Formula & Case & Method & Remark & ¹⁷O quadrupole coupling C_Q (eQV_zz/h) [MHz] \\
\hline
low-density non-crystalline InGaZnO₄ (mass density 5.53 g/cm³) & O atom (bonded to 2 In and 1 Zn; to 3 In and 1 Zn without the defect; 3.77 Å from the defect) at an O vacancy (charge 0; the missing O was bonded to 2 In and 1 Ga; nearest metals In at 1.9 Å, In at 2.0 Å, Ga at 2.9 Å, Zn at 3.9 Å and Zn at 4.0 Å) & LAK on r²SCAN geometries & such values missed their lab check; a learned potential made the glass & 5.38 \\